Relaxed structures from a DFT study of interstitial C near the interface of SiO2 on the polar faces of 4H-SiC (model 3)

They can include metastable forms and reference structures, such as a clean host or a free molecule. Learned potentials proposed many of the starting structures, and made any amorphous part.

A periodic cell (C92H8O62Si119), relaxed in r2SCAN:
281
Lattice="11.0972 0 0 -0.4268 11.089 0 -0.2774 0.1456 26.3739" pbc="T T T"
C 7.113 3.736 0.637
C 4.116 4.457 0.552
C 3.255 7.462 0.553
C 0.024 0.033 0.736
C 8.018 0.768 0.657
C 5.011 1.495 0.685
C 1.944 2.158 0.745
C 10.116 2.991 0.711
C 1.137 5.191 0.677
C 9.227 5.933 0.696
C 6.276 6.688 0.733
C 0.308 8.16 0.724
C 5.491 9.624 0.664
C 8.489 8.962 0.804
C 2.399 10.386 0.828
Si 3.702 2.726 1.216
Si 2.864 5.702 1.194
Si -0.174 6.426 1.219
Si 9.759 1.244 1.261
Si 6.719 2.004 1.287
Si 0.714 3.479 1.316
Si 8.82 4.216 1.284
Si 5.833 4.953 1.27
Si 7.993 7.18 1.308
Si 4.984 7.921 1.283
Si 2.004 8.63 1.336
Si 4.171 10.858 1.276
Si 10.214 9.425 1.385
Si 7.157 10.165 1.356
Si 1.609 0.515 1.617
C 2.91 5.686 3.092
C -0.216 6.419 3.072
C 9.722 1.261 3.188
C 6.712 1.997 3.179
C 3.712 2.738 3.152
C 0.743 3.485 3.215
C 8.828 4.208 3.179
C 5.851 4.952 3.16
C 7.975 7.199 3.196
C 4.985 7.927 3.186
C 2.007 8.593 3.23
C 7.153 10.149 3.23
C 4.146 10.855 3.194
C 10.164 9.407 3.27
C 1.603 0.503 3.411
Si 1.511 6.797 3.619
Si 6.284 0.278 3.837
Si 8.424 2.49 3.816
Si 5.429 3.235 3.801
Si 2.459 3.999 3.811
Si 10.537 4.721 3.804
Si 7.564 5.455 3.809
Si 4.591 6.194 3.796
Si 9.685 7.678 3.826
Si 6.697 8.421 3.832
Si 3.331 1.028 3.876
Si 0.309 1.777 3.896
Si 3.701 9.131 3.857
Si 8.871 10.64 3.861
Si 0.763 9.825 3.951
C 1.138 6.709 5.343
C 6.306 0.3 5.735
C 8.432 2.502 5.721
C 5.457 3.244 5.709
C 2.502 4.032 5.728
C 10.529 4.719 5.716
C 7.609 5.465 5.714
C 4.739 6.192 5.694
C 9.578 7.744 5.733
C 6.686 8.451 5.729
C 3.328 1.048 5.769
C 0.331 1.808 5.779
C 3.749 9.204 5.766
C 0.76 9.882 5.843
C 8.87 10.663 5.756
C 2.132 7.109 6.156
Si 6.731 2.018 6.346
Si 8.855 4.224 6.344
Si 5.939 4.955 6.339
Si 10.763 6.486 6.333
Si 1.608 0.567 6.411
Si 9.72 1.297 6.376
Si 3.757 2.772 6.367
Si 0.773 3.557 6.365
Si 3.142 5.665 6.425
Si 7.935 7.216 6.359
Si 5.014 7.942 6.364
Si 10.12 9.418 6.409
Si 7.157 10.157 6.364
Si 4.187 10.92 6.389
Si 2.105 8.835 6.612
C 6.735 2.032 8.234
C 8.884 4.261 8.232
C 5.885 4.987 8.237
C -0.084 6.516 8.228
C 8.005 7.216 8.248
C 1.613 0.582 8.312
C 9.726 1.298 8.256
C 3.749 2.784 8.256
C 0.773 3.542 8.259
C 2.933 5.726 8.31
C 5.012 7.945 8.262
C 10.143 9.438 8.304
C 7.161 10.154 8.257
C 4.173 10.916 8.279
C 2.06 8.767 8.446
Si 7.175 3.763 8.844
Si 10.996 0.078 8.937
Si 8.019 0.796 8.865
Si 5.022 1.554 8.885
Si 2.049 2.313 8.921
Si 10.16 3.023 8.87
Si 4.186 4.486 8.921
Si 1.195 5.268 8.881
Si 9.304 6 8.873
Si 6.311 6.72 8.876
Si 8.443 8.929 8.922
Si 5.451 9.674 8.893
Si 3.324 7.464 8.961
Si 0.331 8.231 8.96
Si 2.476 10.473 8.997
C 8.014 0.787 10.74
C 7.176 3.772 10.708
C 5.01 1.557 10.771
C 2.055 2.318 10.835
C 10.161 3.013 10.752
C 4.165 4.502 10.807
C 1.185 5.272 10.797
C 9.329 6.005 10.761
C 6.324 6.731 10.757
C 8.461 8.924 10.839
C 5.449 9.669 10.782
C -0.103 0.086 10.851
C 3.312 7.455 10.861
C 0.341 8.233 10.879
C 2.471 10.457 10.87
Si 6.737 2.041 11.298
Si 8.894 4.267 11.313
Si 5.891 5.002 11.326
Si 9.678 1.314 11.432
Si 0.75 3.546 11.412
Si 8.033 7.178 11.441
Si 5.036 7.939 11.412
Si 7.163 10.157 11.398
Si 4.189 10.919 11.424
Si 1.612 0.596 11.467
Si 3.773 2.797 11.488
Si 2.881 5.721 11.485
Si -0.076 6.501 11.468
Si 2.059 8.727 11.512
Si 10.155 9.459 11.525
C 6.729 2.021 13.109
C 8.917 4.28 13.136
C 5.871 5.011 13.142
C 1.613 0.621 13.346
C 0.72 3.546 13.296
C 5.041 7.906 13.284
C 7.152 10.134 13.275
C 4.207 10.909 13.303
C 9.624 1.325 13.359
C 2.874 5.699 13.445
C -0.051 6.511 13.388
C 8.041 7.134 13.371
C 2.091 8.749 13.448
C 3.804 2.805 13.469
C 10.164 9.486 13.488
Si 6.338 0.358 13.793
Si 3.372 1.049 13.941
Si 0.246 1.825 13.855
Si 8.298 2.68 13.87
Si 5.663 3.325 13.909
Si 10.525 4.785 13.891
Si 7.552 5.291 13.894
Si 4.642 6.163 13.875
Si 6.754 8.375 13.859
Si 1.66 7.019 14.046
Si 9.728 7.708 14.024
Si 3.867 9.185 13.986
Si 8.79 10.686 14.009
Si 2.397 3.939 14.056
Si 0.812 10.02 14.082
C 7.184 3.754 15.123
O 6.459 0.576 15.409
O 0.087 1.899 15.467
O 10.22 4.847 15.52
O 4.853 5.961 15.487
H 9.716 7.673 15.507
O 6.719 8.269 15.486
O 3.429 0.864 15.563
O 4.238 9.16 15.619
O 8.472 10.698 15.645
O 2.052 3.66 15.69
O 1.779 7.21 15.685
O 1.009 10.268 15.729
H 7.195 3.748 16.208
Si 1.013 2.67 16.536
Si 5.563 8.759 16.512
Si 7.124 11.118 16.468
Si 2.397 0.188 16.609
Si 10.512 4.9 17.107
Si 4.715 6.059 17.085
Si 1.867 6.768 17.239
O 6.316 9.964 17.296
O 1.703 1.467 17.352
O 7.924 1.219 17.474
O -0.002 3.447 17.528
O 0.591 5.885 17.514
O 3.182 5.888 17.508
O 5.224 7.543 17.523
O 5.517 4.863 17.793
O 2.719 10.537 17.817
O 9.311 5.512 18.01
O 1.824 7.869 18.422
Si 7.61 1.675 18.97
O 7.049 3.188 19.022
Si 5.726 4.101 19.202
Si 9.616 6.273 19.438
O 10.498 7.652 19.426
Si 2.576 10.529 19.429
O 4.472 3.162 19.609
O 6.534 0.685 19.689
Si 0.9 8.225 19.718
O 9.004 1.607 19.791
O 1.149 9.835 19.842
O 3.829 9.613 19.916
O 8.165 6.673 20.007
O 3.065 0.934 20.063
O 5.962 5.22 20.341
O 10.409 5.16 20.331
O 5.876 7.876 20.501
Si 3.851 2.178 20.749
Si 6.759 6.555 20.782
Si 4.772 8.933 21.039
O 1.348 7.62 21.163
Si 6.279 0.6 21.302
Si 9.055 1.685 21.398
O 5.03 1.551 21.67
O 2.914 3.048 21.727
O 9.407 3.185 21.838
Si 10.348 4.492 21.801
O 5.574 10.16 21.753
O 10.129 0.651 22.006
O 7.606 1.224 21.989
O 3.809 8.122 22.04
O 2.791 5.693 22.069
Si 2.462 7.268 22.284
O 0.687 4.141 22.422
O 7.089 6.388 22.361
Si 2.289 4.248 22.598
O 9.638 5.578 22.741
O 8.725 9.625 23.245
Si 8.247 5.987 23.405
Si 9.495 11.04 23.441
O 2.003 7.582 23.843
O -0.133 10.993 24.109
O 2.699 4.169 24.177
O 8.652 7.264 24.291
O 7.773 4.872 24.447
Si 8.044 8.726 24.409
O 9.029 0.817 24.463
O 6.438 8.596 24.512
O 7.127 2.399 24.638
O 5.281 4.121 24.55
O 4.068 6.386 24.727
O 3.95 9.096 24.667
O 5.955 11.079 24.653
Si 3.16 7.713 25.027
Si 3.917 4.798 25.067
Si 7.586 0.969 25.179
Si 6.75 3.853 25.156
Si 5.373 9.655 25.181
Si 0.812 0.376 25.555
O 1.347 1.951 25.695
O 8.524 9.424 25.779
O 1.742 10.541 25.775
H 4.739 1.618 25.96
H 9.882 3.155 25.986
H 0.837 5.276 25.952
H 8.887 6.063 25.987
H 6.008 6.84 26.012
H 0.044 8.382 26.003

A periodic cell (C92H8O62Si119), relaxed in r2SCAN:
281
Lattice="11.0972 0 0 -0.4268 11.089 0 -0.2774 0.1456 26.3739" pbc="T T T"
C 4.171 4.489 0.587
C 1.221 5.187 0.641
C 3.305 7.479 0.577
C 0.068 0.069 0.703
C 8.06 0.788 0.656
C 5.062 1.518 0.683
C 2.001 2.176 0.723
C 10.16 3.019 0.702
C 7.168 3.762 0.66
C 9.322 5.962 0.735
C 6.342 6.708 0.742
C 0.361 8.178 0.731
C 5.535 9.642 0.66
C 8.533 8.987 0.787
C 2.442 10.404 0.817
Si 9.8 1.274 1.248
Si 3.754 2.747 1.217
Si 2.907 5.725 1.236
Si -0.044 6.418 1.227
Si 6.767 2.026 1.294
Si 0.769 3.487 1.294
Si 8.879 4.248 1.3
Si 5.89 4.981 1.295
Si 8.063 7.205 1.308
Si 5.042 7.938 1.289
Si 10.256 9.469 1.343
Si 4.214 10.879 1.265
Si 2.051 8.651 1.35
Si 7.198 10.184 1.355
Si 1.653 0.539 1.594
C 3.759 2.754 3.149
C 2.932 5.713 3.15
C -0.002 6.378 3.082
C 9.751 1.296 3.173
C 6.751 2.023 3.186
C 0.791 3.476 3.189
C 8.882 4.248 3.199
C 5.911 4.989 3.191
C 8.091 7.237 3.201
C 5.045 7.939 3.189
C 2.054 8.654 3.243
C 10.194 9.475 3.216
C 7.181 10.169 3.232
C 4.187 10.881 3.184
C 1.639 0.531 3.387
Si 9.901 7.688 3.647
Si 6.312 0.302 3.837
Si 8.458 2.527 3.821
Si 5.469 3.263 3.808
Si 2.492 3.988 3.804
Si 10.609 4.708 3.806
Si 7.634 5.512 3.837
Si 4.621 6.21 3.815
Si 1.642 6.916 3.823
Si 6.769 8.432 3.843
Si 3.758 9.161 3.847
Si 8.887 10.683 3.845
Si 3.363 1.042 3.868
Si 0.339 1.782 3.881
Si 0.77 9.873 3.929
C 10.225 7.411 5.371
C 6.279 0.31 5.734
C 8.418 2.57 5.724
C 5.455 3.264 5.714
C 2.488 3.975 5.718
C 10.618 4.59 5.716
C 4.619 6.21 5.721
C 1.683 6.891 5.734
C 6.668 8.461 5.748
C 3.702 9.171 5.747
C 8.803 10.815 5.734
C 3.331 1.04 5.761
C 0.337 1.751 5.768
C 7.61 5.523 5.754
C 0.722 9.901 5.809
C 9.322 8.096 6.097
Si 6.723 2.034 6.345
Si 0.038 6.232 6.343
Si 1.619 0.541 6.397
Si 9.696 1.378 6.375
Si 3.758 2.762 6.362
Si 0.799 3.439 6.376
Si 8.88 4.264 6.354
Si 5.886 4.984 6.354
Si 2.938 5.685 6.367
Si 4.973 7.943 6.371
Si 1.997 8.642 6.391
Si 10.064 9.683 6.444
Si 7.136 10.187 6.364
Si 4.158 10.889 6.377
Si 7.829 7.216 6.543
C 6.714 2.021 8.233
C 3.732 2.764 8.249
C 8.866 4.254 8.24
C 5.851 4.982 8.248
C -0.115 6.458 8.233
C 1.599 0.552 8.298
C 9.708 1.303 8.26
C 0.765 3.5 8.272
C 2.88 5.713 8.265
C 4.985 7.931 8.269
C 2.012 8.666 8.284
C 10.118 9.462 8.329
C 7.143 10.148 8.258
C 4.15 10.886 8.263
C 7.936 7.191 8.38
Si 7.148 3.754 8.844
Si 8.001 0.791 8.867
Si 4.997 1.531 8.875
Si 2.041 2.276 8.925
Si 10.142 3.014 8.883
Si 4.144 4.478 8.896
Si 1.172 5.23 8.909
Si 9.277 5.976 8.892
Si 6.249 6.699 8.938
Si 3.282 7.434 8.923
Si 0.303 8.197 8.91
Si 5.428 9.656 8.89
Si 2.443 10.394 8.915
Si 10.981 0.087 8.955
Si 8.415 8.928 8.951
C 7.99 0.772 10.743
C 7.147 3.757 10.711
C 4.982 1.532 10.762
C 2.034 2.287 10.835
C 10.136 2.999 10.764
C 4.13 4.484 10.792
C 1.159 5.242 10.812
C 9.303 5.986 10.778
C 6.275 6.709 10.799
C 3.275 7.433 10.837
C 0.311 8.209 10.85
C 5.426 9.648 10.779
C 2.438 10.403 10.813
C 10.969 0.076 10.859
C 8.434 8.912 10.857
Si 6.708 2.022 11.296
Si 8.865 4.249 11.325
Si 5.852 4.977 11.337
Si 9.651 1.299 11.441
Si 0.727 3.516 11.42
Si 4.993 7.922 11.417
Si 7.135 10.143 11.404
Si 4.154 10.889 11.399
Si 1.595 0.56 11.452
Si 3.748 2.776 11.479
Si 2.855 5.701 11.482
Si -0.103 6.482 11.468
Si 8 7.16 11.454
Si 2.025 8.696 11.492
Si 10.132 9.441 11.522
C 6.701 2.002 13.107
C 8.889 4.259 13.147
C 5.837 4.984 13.151
C 1.592 0.593 13.335
C 0.695 3.523 13.301
C 5.004 7.889 13.287
C 7.121 10.116 13.278
C 4.172 10.887 13.285
C 9.597 1.305 13.366
C 2.848 5.68 13.444
C -0.078 6.493 13.391
C 8.009 7.115 13.383
C 2.06 8.726 13.434
C 3.777 2.784 13.461
C 10.139 9.465 13.488
Si 6.305 0.338 13.787
Si 3.345 1.029 13.93
Si 0.225 1.8 13.854
Si 8.269 2.657 13.876
Si 5.632 3.3 13.914
Si 10.499 4.765 13.896
Si 7.52 5.268 13.903
Si 4.614 6.144 13.881
Si 6.72 8.358 13.863
Si 1.635 7 14.045
Si 9.7 7.688 14.029
Si 3.832 9.168 13.98
Si 8.761 10.665 14.011
Si 2.374 3.918 14.054
Si 0.79 9.997 14.08
C 7.153 3.727 15.13
O 6.427 0.56 15.403
O 0.079 1.87 15.468
O 10.199 4.831 15.527
O 4.835 5.949 15.492
H 9.694 7.656 15.512
O 6.679 8.261 15.49
O 3.409 0.851 15.554
O 4.2 9.158 15.615
O 8.44 10.678 15.646
O 2.037 3.641 15.689
O 1.768 7.198 15.683
O 1.002 10.246 15.727
H 7.164 3.719 16.215
Si 1.002 2.649 16.536
Si 5.522 8.756 16.513
Si 7.092 11.107 16.466
Si 2.389 0.17 16.607
Si 10.501 4.886 17.113
Si 4.695 6.051 17.09
Si 1.856 6.755 17.238
O 6.278 9.96 17.298
O 1.692 1.447 17.353
O 7.905 1.209 17.468
O -0.009 3.433 17.527
O 0.575 5.88 17.51
O 3.162 5.859 17.505
O 5.181 7.543 17.526
O 5.511 4.873 17.809
O 2.723 10.532 17.819
O 9.311 5.496 18.032
O 1.831 7.856 18.422
Si 7.61 1.677 18.964
O 7.048 3.19 19.012
Si 5.732 4.106 19.212
O 10.516 7.648 19.436
Si 2.594 10.529 19.433
Si 9.637 6.266 19.453
O 4.479 3.17 19.629
O 6.54 0.689 19.694
Si 0.919 8.218 19.727
O 9.008 1.619 19.779
O 3.852 9.616 19.916
O 1.171 9.828 19.85
O 8.192 6.669 20.033
O 3.082 0.935 20.07
O 10.447 5.162 20.342
O 5.985 5.219 20.355
O 5.898 7.875 20.51
Si 3.862 2.178 20.765
Si 6.781 6.553 20.799
Si 4.795 8.937 21.041
O 1.372 7.615 21.173
Si 6.296 0.605 21.307
Si 9.072 1.695 21.386
O 5.044 1.549 21.682
O 2.93 3.045 21.752
O 9.437 3.19 21.835
Si 10.379 4.497 21.814
O 5.598 10.162 21.756
O 10.15 0.661 21.986
O 7.625 1.237 21.984
O 3.831 8.129 22.045
O 2.82 5.696 22.086
Si 2.488 7.271 22.297
O 7.108 6.389 22.381
O 0.713 4.152 22.454
Si 2.318 4.254 22.624
O 9.661 5.585 22.747
O 8.764 9.638 23.232
Si 8.276 6.001 23.419
Si 9.53 11.057 23.426
O 2.038 7.589 23.859
O -0.093 11.022 24.087
O 2.743 4.187 24.202
O 8.686 7.283 24.296
O 9.06 0.832 24.448
Si 8.075 8.746 24.394
O 7.816 4.898 24.477
O 6.468 8.616 24.494
O 5.321 4.141 24.582
O 7.168 2.424 24.651
O 4.11 6.407 24.744
O 3.981 9.113 24.675
O 5.988 11.101 24.651
Si 3.196 7.729 25.043
Si 3.959 4.822 25.094
Si 7.623 0.987 25.177
Si 6.794 3.875 25.18
Si 5.409 9.672 25.177
Si 0.863 0.402 25.531
O 1.418 1.97 25.67
O 8.546 9.458 25.759
O 1.778 10.547 25.765
H 0.961 5.262 25.918
H 4.791 1.646 25.957
H 9.905 3.197 25.977
H 9.021 6.1 26.021
H 6.073 6.851 26.02
H 0.108 8.382 26.008

A periodic cell (C92H8O62Si119), relaxed in r2SCAN:
281
Lattice="11.0972 0 0 -0.4268 11.089 0 -0.2774 0.1456 26.3739" pbc="T T T"
C 4.127 4.494 0.585
C 3.271 7.486 0.577
C 0.042 0.06 0.723
C 8.036 0.791 0.662
C 5.034 1.526 0.688
C 1.964 2.183 0.734
C 10.131 3.015 0.722
C 7.139 3.765 0.665
C 1.169 5.208 0.7
C 6.299 6.704 0.715
C 5.51 9.646 0.665
C 9.299 5.965 0.762
C 0.335 8.177 0.759
C 8.508 8.987 0.784
C 2.417 10.412 0.829
Si 3.718 2.752 1.218
Si 2.871 5.736 1.246
Si 9.777 1.265 1.264
Si 6.742 2.029 1.298
Si 0.732 3.496 1.32
Si 8.851 4.247 1.312
Si 5.849 4.981 1.286
Si -0.087 6.444 1.308
Si 8.015 7.207 1.285
Si 5.01 7.939 1.282
Si 4.191 10.885 1.271
Si 2.026 8.66 1.362
Si 10.228 9.453 1.373
Si 7.177 10.184 1.357
Si 1.626 0.545 1.606
C 3.725 2.76 3.149
C 9.735 1.276 3.194
C 6.732 2.023 3.191
C 0.753 3.495 3.217
C 8.856 4.244 3.212
C 5.86 4.976 3.175
C 2.896 5.726 3.16
C -0.046 6.421 3.182
C 7.992 7.228 3.158
C 5.005 7.939 3.182
C 10.171 9.427 3.241
C 7.168 10.166 3.235
C 4.174 10.89 3.19
C 2.036 8.67 3.256
C 1.618 0.543 3.396
Si 6.308 0.298 3.839
Si 8.446 2.511 3.826
Si 5.436 3.253 3.805
Si 2.464 4.001 3.813
Si 10.569 4.741 3.838
Si 7.573 5.484 3.829
Si 4.591 6.208 3.813
Si 1.626 6.944 3.849
Si 9.783 7.623 3.777
Si 6.724 8.427 3.814
Si 3.743 9.17 3.846
Si 3.347 1.05 3.872
Si 0.321 1.793 3.893
Si 0.758 9.884 3.948
Si 8.893 10.642 3.855
C 9.284 7.141 5.502
C 10.307 8.021 5.622
C 6.324 0.284 5.736
C 8.445 2.509 5.729
C 5.423 3.218 5.71
C 2.473 3.999 5.728
C 10.586 4.736 5.744
C 7.466 5.361 5.736
C 4.603 6.204 5.721
C 6.686 8.424 5.723
C 3.749 9.183 5.746
C 3.362 1.064 5.763
C 0.335 1.799 5.781
C 1.706 6.944 5.753
C 0.859 10.01 5.828
C 8.895 10.65 5.763
Si 6.73 2.014 6.343
Si 8.85 4.24 6.348
Si 1.667 0.613 6.409
Si 9.724 1.298 6.38
Si 3.747 2.768 6.366
Si 0.772 3.511 6.386
Si 5.813 4.918 6.353
Si 2.932 5.705 6.379
Si 0.046 6.417 6.372
Si 7.758 7.065 6.413
Si 4.991 7.936 6.363
Si 2.064 8.697 6.404
Si 7.178 10.134 6.365
Si 4.19 10.9 6.376
Si 10.281 9.601 6.493
C 6.728 2.021 8.231
C 8.873 4.254 8.234
C 5.851 4.978 8.247
C 1.62 0.578 8.311
C 9.725 1.292 8.262
C 3.739 2.777 8.256
C 0.768 3.524 8.279
C 2.891 5.726 8.274
C -0.089 6.497 8.252
C 7.995 7.199 8.264
C 5.009 7.935 8.26
C 2.044 8.686 8.299
C 10.164 9.458 8.348
C 7.165 10.142 8.254
C 4.172 10.897 8.263
Si 7.156 3.755 8.839
Si 8.016 0.788 8.864
Si 5.01 1.542 8.876
Si 2.051 2.298 8.935
Si 10.15 3.015 8.878
Si 4.152 4.488 8.907
Si 1.187 5.248 8.915
Si 9.299 5.983 8.868
Si 6.29 6.706 8.892
Si 3.309 7.445 8.928
Si 8.447 8.925 8.913
Si 5.45 9.661 8.885
Si 2.467 10.416 8.922
Si -0.092 0.093 8.964
Si 0.343 8.214 8.95
C 8.008 0.777 10.739
C 7.164 3.762 10.705
C 4.999 1.543 10.762
C 2.05 2.302 10.842
C 10.151 3.004 10.759
C 4.146 4.495 10.798
C 1.176 5.255 10.815
C 9.323 5.994 10.759
C 6.314 6.719 10.763
C 3.301 7.442 10.839
C 8.46 8.912 10.832
C 5.447 9.656 10.773
C 2.459 10.417 10.819
C -0.106 0.086 10.866
C 0.342 8.219 10.871
Si 6.726 2.029 11.292
Si 8.883 4.258 11.315
Si 5.876 4.989 11.323
Si 9.669 1.307 11.44
Si 0.741 3.528 11.422
Si 8.027 7.168 11.44
Si 5.024 7.928 11.403
Si 7.159 10.145 11.392
Si 4.176 10.899 11.399
Si 1.615 0.573 11.457
Si 3.766 2.787 11.484
Si 2.873 5.712 11.485
Si -0.085 6.49 11.47
Si 2.054 8.708 11.502
Si 10.153 9.449 11.521
C 6.721 2.01 13.103
C 8.909 4.27 13.138
C 5.86 4.998 13.138
C 1.613 0.603 13.338
C 0.712 3.533 13.303
C 5.031 7.895 13.276
C 7.145 10.122 13.268
C 4.196 10.896 13.284
C 9.616 1.315 13.364
C 2.867 5.69 13.445
C -0.06 6.501 13.391
C 8.032 7.123 13.369
C 2.084 8.736 13.438
C 3.798 2.794 13.464
C 10.159 9.474 13.486
Si 6.329 0.345 13.781
Si 3.368 1.037 13.933
Si 0.243 1.809 13.855
Si 8.288 2.669 13.87
Si 5.654 3.312 13.906
Si 10.516 4.773 13.896
Si 7.541 5.279 13.893
Si 4.635 6.153 13.874
Si 6.744 8.365 13.854
Si 1.653 7.01 14.046
Si 9.718 7.697 14.025
Si 3.858 9.175 13.976
Si 8.782 10.674 14.008
Si 2.392 3.928 14.055
Si 0.811 10.007 14.08
C 7.172 3.742 15.121
O 6.449 0.563 15.398
O 0.094 1.879 15.468
O 10.21 4.837 15.526
O 4.853 5.954 15.486
H 9.704 7.663 15.508
O 6.706 8.264 15.48
O 3.431 0.854 15.556
O 4.228 9.157 15.609
O 8.461 10.687 15.643
O 2.052 3.65 15.689
O 1.777 7.209 15.683
O 1.016 10.255 15.726
H 7.181 3.735 16.207
Si 1.017 2.659 16.536
Si 5.55 8.756 16.506
Si 7.112 11.112 16.463
Si 2.404 0.178 16.607
Si 10.512 4.892 17.113
Si 4.711 6.056 17.084
Si 1.866 6.765 17.238
O 6.303 9.961 17.292
O 1.709 1.457 17.35
O 7.914 1.214 17.468
O 0.004 3.44 17.527
O 0.587 5.885 17.507
O 3.177 5.876 17.5
O 5.209 7.543 17.52
O 5.518 4.87 17.802
O 2.732 10.536 17.818
O 9.319 5.5 18.029
O 1.833 7.863 18.423
Si 7.61 1.675 18.966
O 7.048 3.188 19.014
Si 5.732 4.107 19.209
Si 9.628 6.276 19.45
O 10.51 7.656 19.426
Si 2.589 10.534 19.432
O 4.475 3.173 19.621
O 6.538 0.687 19.691
Si 0.912 8.227 19.721
O 9.006 1.616 19.784
O 1.161 9.838 19.839
O 3.84 9.618 19.923
O 8.179 6.682 20.017
O 3.075 0.941 20.066
O 5.982 5.222 20.35
O 10.428 5.178 20.354
O 5.885 7.876 20.515
Si 3.856 2.184 20.76
Si 6.775 6.557 20.796
Si 4.783 8.938 21.047
O 1.359 7.629 21.17
Si 6.287 0.606 21.305
Si 9.061 1.7 21.392
O 5.037 1.553 21.675
O 2.927 3.056 21.745
O 9.41 3.201 21.832
Si 10.361 4.502 21.82
O 5.586 10.165 21.758
O 10.141 0.673 21.999
O 7.614 1.237 21.985
O 2.793 5.703 22.087
O 3.817 8.131 22.05
Si 2.469 7.28 22.298
O 0.698 4.139 22.441
O 7.111 6.39 22.374
Si 2.3 4.255 22.619
O 9.656 5.581 22.773
O 8.739 9.647 23.233
Si 8.265 6.005 23.43
Si 9.508 11.063 23.435
O 2.01 7.604 23.855
O -0.119 11.017 24.102
O 2.716 4.184 24.198
O 8.668 7.291 24.304
Si 8.054 8.754 24.399
O 9.037 0.841 24.453
O 7.788 4.909 24.488
O 6.448 8.622 24.497
O 5.294 4.149 24.592
O 7.143 2.431 24.655
O 4.07 6.41 24.741
O 3.959 9.116 24.679
O 5.965 11.107 24.657
Si 3.165 7.737 25.044
Si 3.924 4.825 25.095
Si 7.6 0.994 25.183
Si 6.768 3.881 25.186
Si 5.387 9.677 25.181
Si 0.831 0.4 25.548
O 1.37 1.974 25.684
O 8.528 9.47 25.761
O 1.754 10.555 25.777
H 4.766 1.652 25.962
H 9.883 3.186 25.997
H 0.865 5.319 25.975
H 9.054 6.099 26.048
H 6.009 6.839 25.994
H 0.073 8.348 26.036
